First-principles data

Compound  Space group  Theory  Enthalpy of formation [eV per atom]
Zr2O3 (zirconium sesquioxide)  Pmc21, No. 26  PBEsol  -3.19